DFT results

Y2CuAuAl6 in P4mm was studied in r²SCAN, where its principal component of the electric field gradient at the gold site equals -2.30 ×10²¹ V/m², its EFG asymmetry parameter η at the Au site equals 0.00, its magnitude of the Au quadrupole coupling constant equals 30.4 MHz and its highest ν_NQR(Au) equals 15.2 MHz.